Simulation summary

## methyl-terminated amorphous SiO$_{2}$ with residual OH (2.8 Si-CH$_{3}$ and 1.4 OH per nm²), a model of SiOCH, RuO4 adsorbed on a full inhibitor layer of (dimethylamino)dimethyl(octyl)silane (bound by SiMe2(nOct)(NMe2) + H* → SiC10H23* + C2H7N; 0.7 per nm²), 1.45 nm² cell
r2SCAN+rVV10 results
remark: not checked against measurements; one patch of a glass that a learned potential made; the slab may have a lower form
non-dissociative adsorption energy (negative if bound): -0.44 eV

## monoclinic hafnium oxide (space group P2$_{1}$/c), Y$_\text{Hf}$ center, charge 0, spin 1/2, about C1 symmetry, nucleus: O with 3 Hf at 2.05 to 2.16 Å, 2.62 Å from the atom with the most spin
DD-PBE0 on HSE06 geometries results
remark: a lower, rearranged state exists
isotropic ¹⁷O HFCC: -14.5 MHz
anisotropic ¹⁷O hyperfine coupling constant b (A∥ = a + 2b): -15.6 MHz
¹⁷O NQCC: -1.40 MHz
∫(ρ↑ − ρ↓) dV over the atom's Voronoi cell: 0.092 electrons

## amorphous mixed oxide of indium, gallium and zinc in the atomic proportions 1:1:2, O atom (bonded to 1 In, 1 Ga and 2 Zn; 3.80 Å from the defect) at interstitial H (charge +1; as a hydroxyl; nearest metals Zn at 2.3 Å, Ga at 2.4 Å, Ga at 2.7 Å, Zn at 2.9 Å and Zn at 3.1 Å)
HSE06 on r2SCAN geometries results
remark: such values missed their lab check; a learned potential made the glass; includes a lasting rearrangement of the glass
nuclear quadrupole coupling constant C_Q of ¹⁷O: -2.52 MHz

## gaseous IMe, name: 1,3-dimethylimidazol-2-ylidene
binary-encounter-Bethe (BEB) theory on Hartree-Fock orbitals with an ωB97M-V threshold results
remark: not checked against measurements
total cross section for ionization by electron impact at 70 eV: 15.1 Å²
total cross section for ionization by electron impact at 100 eV: 14.8 Å²
total cross section for ionization by electron impact at 200 eV: 11.9 Å²
total cross section for ionization by electron impact at 500 eV: 7.03 Å²
total cross section for ionization by electron impact at 1000 eV: 4.28 Å²